First-principles data

antiperovskite Mg3AsN [Pm-3m]; r2SCAN meta-GGA; effective mass of electrons 0.33 m₀
ArHfCl3 [P63/mmc]; r2SCAN+rVV10, for the best-conducting or the mean polarisation; photon energy at which the imaginary part of the interband dielectric function reaches 1 (highest-conductivity polarization or polarization average) 0.38 eV; lowest plasmon energy ħω_p (highest-conductivity or averaged polarization) 2.40 eV
NaOH [Pbcm, no. 57]; HSE06 hybrid DFT; enthalpy of formation -1.4 eV/atom; vs experiment: NaOH (rhombic, Cmcm): formation enthalpy = -425 kJ/mol (298 K)
GaGeP [Pmn2₁, no. 31]; r2SCAN meta-GGA; computed minimum direct band gap 1.21 eV
AgCO₂ [C2/m, no. 12]; r2SCAN+D4; low-frequency dielectric constant 9
CsGa2OF5 [I41md]; HSE06 hybrid DFT; volume 15 A^3/atom
LiTl2YF6 [Fm-3m]; r2SCAN meta-GGA; optical permittivity ε_opt 3.05
Ba2ZnF6 [I4/mmm]; HSE06, of the electrons alone, at long wavelengths; linear birefringence 0.010; refractive index 1.550
Sr₂PdGa₃ [P6̄m2, no. 187], wavelength: 633, thickness: 10; DFT (PBEsol); mean absorption cross section per unit volume of a small sphere in water at wavelengths from 700 to 1350 nm 7.6 μm² per μm³; avg. imaginary dielectric constant from band-to-band transitions (800–2500 nm) 18.1
LiAgO [Cmme, no. 67]; r2SCAN meta-GGA; hole effective mass in the heaviest direction 1.224 m₀; minimum vertical separation between the two highest valence bands near the VBM 1.11 eV
Zr₆RePb₂ [P6̄2m, no. 189]; r2SCAN meta-GGA; magnetic moment 0.0 μB per atom
Zr₂Ir [I4/mcm, no. 140]; DFT-LDA; magnetic moment 0.0 μB per atom
Zr₃C₂ [C2/c, no. 15]; PBEsol, quasi-harmonic to first order; PBEsol coefficient of linear thermal expansion (CLTE) at 300 K, averaged over the three axes 5.0 ×10⁻⁶ K⁻¹; average αL (PBEsol, 300–1000 K) 6.0 ×10⁻⁶ K⁻¹; Grüneisen γ (PBEsol, 300 K) 1.14; thermal pressure coefficient αK_T at 300 K (PBEsol) 2.47 MPa/K
Bi2Se3 [C2/m]; r2SCAN meta-GGA; magnetic moment 0.0 μB per atom
YPtGa [Pnma, no. 62]; r2SCAN meta-GGA; width of the energy window where the principal components of Re ε differ in sign 0.00 eV; C* 7; L* colour parameter 74; redness (a*) 4; color coordinate b* 6; minimum plasma energy over polarizations 3.42 eV
Cs₂GeOSe₂ [C2/m, no. 12]; r2SCAN+rVV10; volume 33 A^3/atom